First-principles data

crystal, symmetry, case, functional, result
Mo2IrPt5, Amm2, +2% biaxial strain in the (001) plane, r2SCAN meta-GGA, distance from molybdenum to the furthest atom in its first coordination sphere 2.826 Å; relative change in the (001) interplanar spacing -1.659 %
TiMoCr2N4, Pmm2, at 4.5 GPa, PET-OMat-S (machine-learned potential), average volume per atom 9.2 A^3/atom
Sc3Pd2Ag, P4/mmm, -, HSE06 hybrid DFT, theoretical energy band gap 0.00 eV
Ga3AlSbAs3, P3m1, -, r2SCAN meta-GGA, ρ_calc 4.977 g/cm^3; mean nearest-neighbor separation 2.484 Å; cell parameter a 4.082 Å; c-axis lattice parameter 13.47 Å; mean distance between the antimony site and the 4 closest atoms 2.588 Å